Computed values

Formula	Case	Theory	Remark	Energy of the Al interstitial or interstitialcy above the most stable state of Al there [eV]
Al diffusion along the coincident-site Rh(111)/SiO₂(0001) heterointerface (O-terminated α-quartz SiO₂)	surface cell ratio 13:4, misorientation 13.9°, ε1 = -1.5% and ε2 = -1.5% in SiO₂	DFT-r2SCAN	this method missed its lab check; an idealized interface; metastable, as the host can rebuild around the defect	0.54